crystal; symmetry; case; theory; remark; lowest zone-center optical phonon frequency (negative if imaginary) [cm-1]
Ge1 N1 Sc2; P6_3/mmc; -; MACE-MPA-0 (machine-learned potential); -; 79.97
Pb4 S2 Se1 Te1; P3m1; -; MACE-MPA-0 (machine-learned potential); -; 22.06
B4 V1; Immm; -; HSE06; -; 418.8
Mo3 Sn2 W3; R-3; -; SevenNet-l3i5 (machine-learned potential); -; 83.97
Ga1 Mg1 Pt6; P4/mmm; -; HSE06; -; 72.97
LiH3N3C3Se3Cl; R3m; -; GGA-PBEsol; -; -68.60
Fe1 Ga1 Mo1; I4mm; -; HSEsol; doubtful; 194.0
Al1 Ga1 K2 S4; C2; -; GGA-PBEsol; -; 38.16
Bi1 Sb1 Sc2 Te6; Cm; -; rVV10; -; 39.14
H3 K1 Pt1; P6_3/mmc; -; HSE06; -; -703.7
Al1 Ba6 Bi1 Sb1; P-6; -; SevenNet-0 (machine-learned potential); doubtful: it relaxed to a cell whose proportions differ from the given one's by over 8%; 33.93
C10H6N2O4; P-1; -; rVV10; -; 42.57
PtRh3Al; Imm2; -; GGA-PBEsol; -; 91.76
Cu2InSeS2; Cc; -; PET-OMAD-S (machine-learned potential); -; 50.71
Sc8Ru2ZnCd; I4/mmm; -; PET-OMat-S (machine-learned potential); -; 68.91
C1 Se2; P4_2/mnm; at 1.5 GPa; r²SCAN+rVV10; -; 47.89
As1 Cs1 La1; Imm2; -; PET-OMat-S (machine-learned potential); -; -66.13
Ca2 Cu1 Fe2; Immm; -; r²SCAN; not the ground state; 92.18
In2AsB2P5; I-4m2; -; PET-OMat-S (machine-learned potential); doubtful: it relaxed to a cell whose proportions differ from the given one's by over 8%; -29.41
Al6 Mn1 Sn2; P-62m; -; MACE-MPA-0 (machine-learned potential); -; 61.43
Al1 As2 In2 Sb1; Imm2; -; PET-OMat-S (machine-learned potential); -; 47.26
K1 Na2 O4 V1; I-42m; -; PET-MAD-S 1.6 (machine-learned potential); -; 120.4
Ir1 Se3 Y4; Cmmm; -; SevenNet-0 (machine-learned potential); -; 68.07
Ca2 O7 Sb2; P2_1; -; r²SCAN; -; 50.08